Calculated properties

With r²SCAN+rVV10, we obtain for Ba₂LaGeS₅ (space group Cmc2₁) a stiffness matrix element C44 of 18.1 GPa, a stiffness matrix element C55 of 30.3 GPa and a stiffness matrix element C66 of 25.6 GPa. Calculations on C18H18N4O8S2Zn (space group P-1) with r²SCAN+rVV10 yield a stiffness matrix element C44 of 6.5 GPa, a stiffness matrix element C55 of 16.0 GPa, a stiffness matrix element C66 of 4.6 GPa, a stiffness matrix element C14 of 2.4 GPa, a stiffness matrix element C15 of 0.0 GPa and a stiffness matrix element C16 of 3.9 GPa. With DFT-r2SCAN, we obtain for CdP4 (space group P21/c) a stiffness matrix element C44 of 42.3 GPa, a stiffness matrix element C55 of 20.4 GPa, a stiffness matrix element C66 of 41.7 GPa, a stiffness matrix element C15 of 2.9 GPa, a stiffness matrix element C25 of 1.9 GPa and a stiffness matrix element C35 of -7.2 GPa. Calculations on Pd₄Pt₄Sb (space group I4/mmm) with DFT-r2SCAN yield a stiffness matrix element C11 of 300 GPa, a stiffness matrix element C12 of 147 GPa, a stiffness matrix element C13 of 192 GPa, a stiffness matrix element C33 of 255 GPa, a stiffness matrix element C44 of 71.5 GPa and a stiffness matrix element C66 of 25.7 GPa. With DFT-r2SCAN, we obtain for Pd₄AgSn (space group C2/m) a stiffness matrix element C11 of 209 GPa, a stiffness matrix element C12 of 152 GPa, a stiffness matrix element C13 of 112 GPa, a stiffness matrix element C22 of 187 GPa, a stiffness matrix element C23 of 142 GPa and a stiffness matrix element C33 of 194 GPa. Calculations on Pd₄Sn₃Ge (space group Pm) with DFT-r2SCAN yield a stiffness matrix element C46 of 3.2 GPa. Calculations on Ta2VW (space group Fm-3m) with DFT-r2SCAN yield a stiffness matrix element C11 of 326 GPa, a stiffness matrix element C12 of 142 GPa and a stiffness matrix element C44 of 82.7 GPa. With DFT-r2SCAN, we obtain for Lu2Si2O7 (space group C2/m) a stiffness matrix element C11 of 324 GPa, a stiffness matrix element C12 of 96.0 GPa, a stiffness matrix element C13 of 119 GPa, a stiffness matrix element C22 of 219 GPa, a stiffness matrix element C23 of 132 GPa and a stiffness matrix element C33 of 229 GPa. With r²SCAN+U, we obtain for K₂MnU₃O₁₁ (space group R-3c) a stiffness matrix element C11 of 204 GPa, a stiffness matrix element C12 of 120 GPa, a stiffness matrix element C13 of 52.0 GPa, a stiffness matrix element C33 of 128 GPa, a stiffness matrix element C44 of 42.3 GPa and a stiffness matrix element C14 of -1.1 GPa. Calculations on BaZn₂(AsO₄)₂ (space group P2₁/c) with DFT-r2SCAN yield a stiffness matrix element C44 of 25.7 GPa, a stiffness matrix element C55 of 14.8 GPa, a stiffness matrix element C66 of 26.3 GPa, a stiffness matrix element C15 of -3.9 GPa, a stiffness matrix element C25 of -1.5 GPa and a stiffness matrix element C35 of 5.0 GPa. Calculations on defect chalcopyrite HgGa2Se4 (space group I-4) with r²SCAN+rVV10 yield a stiffness matrix element C11 of 59.0 GPa, a stiffness matrix element C12 of 27.1 GPa, a stiffness matrix element C13 of 35.2 GPa, a stiffness matrix element C33 of 59.3 GPa, a stiffness matrix element C44 of 31.7 GPa and a stiffness matrix element C66 of 27.7 GPa. Calculations on Mg3Pd2Pt (space group P-3m1) with DFT-r2SCAN (remark: elastically unstable) yield a stiffness matrix element C11 of 179 GPa, a stiffness matrix element C12 of 93.7 GPa, a stiffness matrix element C13 of 67.2 GPa, a stiffness matrix element C33 of 206 GPa, a stiffness matrix element C44 of 16.4 GPa and a stiffness matrix element C14 of -36.8 GPa.